DFT results

r2SCAN run on Ga5Ni2Ti [I4/mmm] finished: absorption of a small sphere in water (400 to 700 nm) = 11 μm²/μm³, absorption of a small sphere in water (700 to 1350 nm) = 3.7 μm²/μm³
r2SCAN run on Ga3Zn4PdCa2 [P-4m2] finished: absorption of a small sphere in water (400 to 700 nm) = 21 μm²/μm³, absorption of a small sphere in water (700 to 1350 nm) = 4.6 μm²/μm³
r2SCAN run on IrMg3 [Pnma] finished: absorption of a small sphere in water (400 to 700 nm) = 18 μm²/μm³, absorption of a small sphere in water (700 to 1350 nm) = 5.6 μm²/μm³
r2SCAN+rVV10 run on ZnSr2P [Amm2] finished: absorption of a small sphere in water (400 to 700 nm) = 15 μm²/μm³, absorption of a small sphere in water (700 to 1350 nm) = 8.5 μm²/μm³
r2SCAN run on Hg2La3 [I4/mmm] finished: absorption of a small sphere in water (400 to 700 nm) = 21 μm²/μm³, absorption of a small sphere in water (700 to 1350 nm) = 4.9 μm²/μm³
r2SCAN run on InMnRh2 [P4/mmm] finished: absorption of a small sphere in water (400 to 700 nm) = 15 μm²/μm³, absorption of a small sphere in water (700 to 1350 nm) = 6.3 μm²/μm³
r2SCAN run on PdSrLi [P4/nmm] finished: absorption of a small sphere in water (400 to 700 nm) = 27 μm²/μm³, absorption of a small sphere in water (700 to 1350 nm) = 8.5 μm²/μm³
r2SCAN run on ZnRhCrTi [F-43m] finished: absorption of a small sphere in water (400 to 700 nm) = 10 μm²/μm³, absorption of a small sphere in water (700 to 1350 nm) = 2.5 μm²/μm³
r2SCAN run on Pt9HfSc2 [P4/mmm] finished: absorption of a small sphere in water (400 to 700 nm) = 6.8 μm²/μm³, absorption of a small sphere in water (700 to 1350 nm) = 3.3 μm²/μm³
r2SCAN run on Ti2Co4Al3 [P-3m1] finished: absorption of a small sphere in water (400 to 700 nm) = 8.2 μm²/μm³, absorption of a small sphere in water (700 to 1350 nm) = 4.4 μm²/μm³
r2SCAN run on SrPdZn2In [Imm2] finished: absorption of a small sphere in water (400 to 700 nm) = 29 μm²/μm³, absorption of a small sphere in water (700 to 1350 nm) = 3.2 μm²/μm³
r2SCAN run on Al3Pd2Rh [P-3m1] finished: absorption of a small sphere in water (400 to 700 nm) = 31 μm²/μm³, absorption of a small sphere in water (700 to 1350 nm) = 4.9 μm²/μm³
r2SCAN run on C14 VBe2 [P63/mmc] finished: absorption of a small sphere in water (400 to 700 nm) = 14 μm²/μm³, absorption of a small sphere in water (700 to 1350 nm) = 3.6 μm²/μm³
r2SCAN run on GaCuRuMg [F-43m] finished: absorption of a small sphere in water (400 to 700 nm) = 23 μm²/μm³, absorption of a small sphere in water (700 to 1350 nm) = 6.2 μm²/μm³
r2SCAN run on Zn3Au4Ba2Ge [P-4m2] finished: absorption of a small sphere in water (400 to 700 nm) = 20 μm²/μm³, absorption of a small sphere in water (700 to 1350 nm) = 4.3 μm²/μm³
r2SCAN run on SnPtIrSc [F-43m] finished: absorption of a small sphere in water (400 to 700 nm) = 16 μm²/μm³, absorption of a small sphere in water (700 to 1350 nm) = 8.0 μm²/μm³